Calculated properties

DFT (r2SCAN) predicts that C on O's site with added H near the interface of amorphous SiO2 on amorphous InGaZnO4 (1.2 Å into the amorphous SiO2 from interface 1) (remark: one site in one model; not checked against measurements) has an E_b(H) at constant q = 0 (vs. free H atom, E_b > 0 means bound) of 4.27 eV and an E_b(H) at constant q = -1 (vs. free H atom, E_b > 0 means bound) of 4.53 eV. hybrid DFT (HSE06) predicts that C on O's site with added H near the interface of amorphous Al2O3 on amorphous InGaZnO4 (1.2 Å into the amorphous InGaZnO4 from interface 1) (remark: one site in one model; includes a wider rearrangement of the stack; not checked against measurements) has an E_b(H) at constant q = +4 (vs. free H atom, E_b > 0 means bound) of 1.19 eV and an E_b(H) at constant q = +3 (vs. free H atom, E_b > 0 means bound) of 3.44 eV. hybrid DFT (HSE06) gives Pt on Si's site with added H near the interface of Si4O5N2 on Si(001) (3.4 Å into the Si from interface 1) (remark: one site in one model; not checked against measurements) a hydrogen binding energy referenced to the free atom for a Fermi level at the silicon conduction band edge (positive when bound) of 2.53 eV. HISS gives a V_N–H pair near the Si3N4/Al0.25Ga0.75N heterointerface on the polar faces (1.2 Å into the a-Si3N4 layer from interface 1 with the (0001) metal face of Al0.25Ga0.75N) (remark: one site in one model; the passivant doesn't stay bonded at the defect; its depth differs with its charge; not checked against measurements) an E_b(H) at constant q = +3 (vs. free H atom, E_b > 0 means bound) of 2.94 eV, an E_b(H) at constant q = +2 (vs. free H atom, E_b > 0 means bound) of 3.90 eV, a H BE w.r.t. isolated atom (Fermi level at Al0.25Ga0.75N VB maximum, positive = bound) of 4.16 eV and an E_b vs. free H atom (E_F = E_v + E_g/2 in Al0.25Ga0.75N, > 0 if bound) of 2.70 eV. DFT (r2SCAN) predicts that an N vacancy with added H near the interface of pseudomorphic Al0.25Ga0.75N on GaN(0001) (1.6 Å into the Al0.25Ga0.75N from interface 2, the N face, (000-1), of GaN against Al0.25Ga0.75N) (remark: one site in one model; the passivant doesn't stay bonded at the defect; not checked against measurements) has an E_b(H) at constant q = +2 (vs. free H atom, E_b > 0 means bound) of 3.46 eV, a H BE w.r.t. isolated atom (Fermi level at GaN VB maximum, positive = bound) of 3.33 eV and an E_b vs. free H atom (E_F = E_v + E_g/2 in GaN, > 0 if bound) of 2.15 eV. HISS predicts that an extra H atom at the dangling bond of a C atom bound to three Si atoms near the interface in model 3 of SiO2 on the (0001) and (000-1) faces of 4H-SiC (depth 0.9 Å in the 4H-SiC, SiO2 on C-face (000-1), interface 2) (remark: one site in one model; a lower structure may be missing; the same calculation in HSE06 missed its lab check) has an E_b(H) at constant q = 0 (vs. free H atom, E_b > 0 means bound) of 4.49 eV, a hydrogen binding energy referenced to the isolated atom (ε_F = E_VBM of 4H-SiC, positive if favorable) of 4.49 eV, a H binding energy relative to the gas-phase atom (positive when bound, E_F midway between the VBM and CBM of 4H-SiC) of 4.49 eV and a H binding energy E_b (free-atom reference, positive if bound, E_F at the 4H-SiC CBM) of 3.04 eV. hybrid DFT (HSE06) gives a Ga dangling bond with three N back-bonds plus an added H atom near the interface between Si3N4 and the polar faces of GaN (0.6 Å into the GaN from its (0001) gallium-face interface with Si3N4 (interface 1)) (remark: one site in one model; a lower structure may be missing; not checked against measurements) an E_b vs. free H atom (E_F = E_v + E_g/2 in GaN, > 0 if bound) of 2.44 eV. hybrid DFT (HSE06) gives tungsten on the gallium site with added hydrogen near the interface of a-HfO2 on a-InGaZnO4 (in the amorphous InGaZnO4, 1.4 Å away from interface 1) (remark: one site in one model; includes a wider rearrangement of the stack; an unsure charge correction; not checked against measurements) an energy released on binding a free H atom, with the Fermi level at the valence-band maximum of amorphous InGaZnO4 of 5.61 eV, an E_b(H) at E_F = midgap of a-InGaZnO4 (vs. free H atom, E_b > 0 means bound) of 4.30 eV and a H binding energy with E_F at the conduction band edge of a-InGaZnO4 (free-atom reference, positive = bound) of 2.99 eV. hybrid DFT (HSE06) predicts that a Ga-site vacancy with H added, near the interface of Al2O3 on GaN(0001) (0.8 Å into the GaN from its (0001) gallium-face interface with Al2O3 (interface 1)) (remark: one site in one model; includes a wider rearrangement of the stack; not checked against measurements) has an E_b(H) at constant q = -2 (vs. free H atom, E_b > 0 means bound) of 4.86 eV and an E_bind(H) (isolated-atom reference, exothermic positive, E_F = E_CBM of GaN) of 3.83 eV. hybrid DFT (HSE06) predicts that (V_O + H) near the interface of In0.5Ga0.5As(110) with overlying Al2O3 (0.3 Å inside the amorphous Al2O3 layer, measured from interface 1 with the upper (110) face of In0.5Ga0.5As) (remark: one site in one model; includes a wider rearrangement of the stack; the carrier is trapped on other atoms nearby; the passivant doesn't stay bonded at the defect; its depth differs with its charge; not checked against measurements) has an E_b(H) at constant q = +1 (vs. free H atom, E_b > 0 means bound) of 3.02 eV. DFT (r2SCAN) gives Pt on Si's site with added H near the interface of SiO2 on Si(001) (model 3) (3.4 Å into the Si from interface 1) (remark: one site in one model; not checked against measurements) an E_b(H) at constant q = +1 (vs. free H atom, E_b > 0 means bound) of 2.53 eV, an E_b(H) at constant q = -1 (vs. free H atom, E_b > 0 means bound) of 2.63 eV, an E_b(H) at constant q = -2 (vs. free H atom, E_b > 0 means bound) of 2.66 eV, an E_b vs. free H atom (E_F = E_V of Si, positive if bound) of 2.35 eV, a hydrogen binding energy referenced to the free atom for a Fermi level in the middle of the silicon band gap (positive when bound) of 2.39 eV and a hydrogen binding energy referenced to the free atom for a Fermi level at the silicon conduction band edge (positive when bound) of 2.63 eV. DFT (r2SCAN) predicts that C on O's site with added H near the interface of amorphous Al2O3 on amorphous InGa3Zn2O8 (1.8 Å into the amorphous InGa3Zn2O8 from interface 1) (remark: one site in one model; includes a wider rearrangement of the stack; an unsure charge correction; its depth differs with its charge; the passivant doesn't stay bonded at the defect; not checked against measurements) has an energy released on binding a free H atom, with the Fermi level at the valence-band maximum of amorphous InGa3Zn2O8 of 3.88 eV, an E_b(H) at E_F = midgap of a-InGa3Zn2O8 (vs. free H atom, E_b > 0 means bound) of 3.03 eV and a H binding energy with E_F at the conduction band edge of a-InGa3Zn2O8 (free-atom reference, positive = bound) of 2.17 eV.